Calculated properties

Formula & Symmetry & System & Functional & Result \\
\hline
IrCo$_4$(100) surface & C2/m & 7.3 Å film & GGA-PBE & mean nearest-neighbor separation 2.445 Å; film thickness (nucleus to nucleus) 6.219 Å; smallest interatomic separation 2.410 Å \\
CrTi$_3$ZrN$_5$(110) surface & I4mm & 6.4 Å film & GGA-PBEsol & mean nearest-neighbor separation 2.038 Å; film thickness (nucleus to nucleus) 4.611 Å; smallest interatomic separation 1.958 Å \\
TiSnS$_2$Se$_2$ & Pm & isolated sheet, 4 layers & PBE+D3(BJ) & mean nearest-neighbor separation 2.505 Å; out-of-plane distance between the outermost atoms 20.76 Å; mean spacing of neighbouring layers 5.913 Å \\
In$_3$AlGa$_2$S$_3$Se$_3$ & - & isolated sheet & r²SCAN & mean nearest-neighbor separation 2.484 Å; out-of-plane distance between the outermost atoms 4.978 Å; a-axis length 6.614 Å; mean interatomic distance between gallium and its 4 nearest neighbouring atoms 2.530 Å; mean interatomic distance between aluminum and its 4 nearest neighbouring atoms 2.500 Å \\
hexagonal WN(11$\bar{2}$0) surface & P$\bar{6}$m2 & 7.1 Å film & GGA-PBEsol & mean nearest-neighbor separation 2.120 Å; film thickness (nucleus to nucleus) 5.538 Å; smallest interatomic separation 2.079 Å \\
Pb$_2$ZrTiO$_6$(010) surface & Amm2 & 12.0 Å film & GGA-PBEsol & mean nearest-neighbor separation 2.029 Å; film thickness (nucleus to nucleus) 11.62 Å; smallest interatomic separation 1.750 Å \\
TiTaSi$_2$(11$\bar{2}$0) surface & P$\bar{6}$m2 & 4.4 Å film & GGA-PBEsol & mean nearest-neighbor separation 2.549 Å; film thickness (nucleus to nucleus) 2.574 Å; smallest interatomic separation 2.510 Å \\
rutile TiO$_2$(110) surface & - & 9.7 Å film & GGA-PBEsol & mean nearest-neighbor separation 1.881 Å; film thickness (nucleus to nucleus) 8.914 Å; smallest interatomic separation 1.824 Å \\